{"compound": "CoMnV₂As₂", "space_group": "R3m, No. 160", "system": "(112̄0) biaxial strain, ε = -1.5%", "method": "PET-OMat-S (machine-learned potential)", "lowest optical phonon frequency at Γ (imaginary shown as negative) [cm-1]": 131.7}
{"compound": "HgCo₂Ti", "space_group": "Fm3̄m, No. 225", "system": "lattice fixed to that of TiCo₂Sn", "method": "PET-OMat-S (machine-learned potential)", "lowest optical phonon frequency at Γ (imaginary shown as negative) [cm-1]": 169.3}
{"compound": "CuTi", "space_group": "R3̄m, No. 166", "method": "PET-OMAD-S (machine-learned potential)", "lowest optical phonon frequency at Γ (imaginary shown as negative) [cm-1]": 110.1}
{"compound": "Hg2SeS", "space_group": "P-4m2", "system": "-3.6% biaxial strain in the (100) plane, other dimensions held", "method": "Stillinger-Weber (force field)", "lowest optical phonon frequency at Γ (imaginary shown as negative) [cm-1]": 67.60}
{"compound": "BAlAsSb", "space_group": "R3m, No. 160", "method": "PET-OMAD-S (machine-learned potential)", "lowest optical phonon frequency at Γ (imaginary shown as negative) [cm-1]": 73.89}
{"compound": "GaInSeTe", "space_group": "P6̄m2, No. 187", "system": "+2.4% strain applied along the [112̄0] axis", "method": "PBE+D3(BJ)", "lowest optical phonon frequency at Γ (imaginary shown as negative) [cm-1]": 17.30}
{"compound": "Ta₂ZrGe₃", "space_group": "P3̄m1, No. 164", "method": "MACE-MPA-0 (machine-learned potential)", "lowest optical phonon frequency at Γ (imaginary shown as negative) [cm-1]": 84.52}
{"compound": "Sc3GaN4", "space_group": "P4/mmm", "method": "PET-OMat-S (machine-learned potential)", "lowest optical phonon frequency at Γ (imaginary shown as negative) [cm-1]": -70.00}
{"compound": "W3Re", "space_group": "P2/m", "method": "DFT (PBE)", "lowest optical phonon frequency at Γ (imaginary shown as negative) [cm-1]": 104.4}
{"compound": "Bi₂Te₂S", "system": "ultrathin sheet, +3.6% uniaxial strain along the shortest lattice vector, other dimensions fixed", "method": "DFT (PBE)", "lowest optical phonon frequency at Γ (imaginary shown as negative) [cm-1]": 31.10}
{"compound": "NiPtCoMn", "space_group": "Pmmm, No. 47", "method": "SevenNet-0 (machine-learned potential)", "lowest optical phonon frequency at Γ (imaginary shown as negative) [cm-1]": 57.27}
{"compound": "SiGe7", "space_group": "P3m1", "system": "-3% uniaxial strain along [0001]", "method": "PET-OMAD-S (machine-learned potential)", "lowest optical phonon frequency at Γ (imaginary shown as negative) [cm-1]": 50.71}
{"compound": "Ge₃Sn", "space_group": "P3m1, No. 156", "method": "PET-OMAD-S (machine-learned potential)", "lowest optical phonon frequency at Γ (imaginary shown as negative) [cm-1]": 31.03}
{"compound": "Pb₂SbCl", "space_group": "P3m1, No. 156", "method": "PET-MAD-S 1.6 (machine-learned potential)", "lowest optical phonon frequency at Γ (imaginary shown as negative) [cm-1]": 43.24}
{"compound": "NiO", "system": "ultrathin sheet, +1% equibiaxial in-plane strain", "method": "rigid-ion Morse (force field)", "lowest optical phonon frequency at Γ (imaginary shown as negative) [cm-1]": 464.0}
{"compound": "CuNaS", "space_group": "P4/nmm, No. 129", "system": "(001) biaxial strain, ε = +3%", "method": "DFT-LDA", "lowest optical phonon frequency at Γ (imaginary shown as negative) [cm-1]": 68.36}